First-principles data

2H-tungsten disulfide, free-standing 2D crystal, 4 ML by LDA => cleaving energy 0.30 J m⁻²
NbSe2 (P63/mmc), sheet, 5 layers by LDA => mean density of states in a window of roughly ±0.2 eV centred on EF 0.877 states/eV per atom
trigonal SnGe2SeTe2 (11-20) surface (#156), film thickness 8.5 Å by HSE => ionisation energy 5.09 eV
WSeS (P-1) by PBE+D3(BJ) => lattice constant a 3.216 Å, unit-cell edge length b 5.557 Å, lattice parameter c 12.92 Å